Task: estimate the DFT (r2SCAN) result for WPt (Pmma, #51) (same cell size and shape as TaPt).
Answer: mean NN distance 2.787 angstrom and avg. NN distance at the W site (12 neighbors) 2.840 angstrom

Task: estimate the DFT (r2SCAN) result for TiNi₅ (Cmmm, #65) (under uniaxial strain of -3% in the [001] direction, other dimensions fixed).
Answer: mean NN distance 2.447 angstrom, min. Ni–1NN distance 2.436 angstrom and largest Ni–ligand distance in the first coordination shell 2.520 angstrom

Task: estimate the DFT (r2SCAN) result for HfPt₄ (I4/m, #87) (same cell size and shape as VPt₄).
Answer: mean NN distance 2.739 angstrom and avg. NN distance at the Hf site (12 neighbors) 2.758 angstrom

Q: What does DFT (r2SCAN) give for Ga3AlP4 (Amm2) (on the lattice of Ga3AlAs4)?
A: The mean NN distance is 2.454 angstrom and the avg. NN distance at the P site (4 neighbors) is 2.455 angstrom.